Calculations on Sn substituting for Si in Cd2Si2P3As in C2 (25% Sn) with HSE06 hybrid DFT yield a calculated largest gap near E_F of 1.881 eV and a calculated energy gap between occupied and unoccupied states of 1.881 eV.